{"compound": "InGaZnO4", "space_group": "P2/m", "system": "O_i, Ga and Zn ordered in rows, charge -1, spin 1/2, about Cs symmetry, nucleus: In with 6 O at 2.12 to 2.24 Å, 5.96 Å from the atom with the most spin, mean of 2 alike", "method": "PBEsol on HSE06 geometries", "remark": "this charge is never the stable one; the state is in doubt", "indium-115 quadrupole coupling constant eQV_zz/h [MHz]": 177, "net spin within the atom's Voronoi cell [electrons]": 0.001}
{"compound": "cubic In2O3", "system": "S_O, charge +3, spin 1/2, about C1 symmetry, nucleus: In with 4 O at 2.04 to 2.11 Å and 1 S at 2.51 Å, 2.51 Å from the atom with the most spin", "method": "r²SCAN on HSE06 geometries", "remark": "this charge is never the stable one", "indium-115 quadrupole coupling constant eQV_zz/h [MHz]": 467, "net spin within the atom's Voronoi cell [electrons]": 0.019}
{"compound": "monoclinic HfO2", "space_group": "P21/c", "system": "In on Hf's site, charge +1, spin 1, about C1 symmetry, nucleus: In with 7 O at 2.08 to 2.50 Å, part of the defect, 2.21 Å from the atom with the most spin", "method": "DD-PBE0 on HSE06 geometries", "remark": "a lower, rearranged state exists; the sign means little, as η is near 1", "indium-115 quadrupole coupling constant eQV_zz/h [MHz]": 124}